DFT results

tetragonal InGaPAs (space group No. 115) (-1.2% biaxial strain in the (110) plane) was studied in HSE06@PBE, where its calculated band gap equals 0.9 eV.

rhombohedral In2PAs (space group No. 160) was studied in PBE+D3, where its calculated band gap equals 0.0 eV.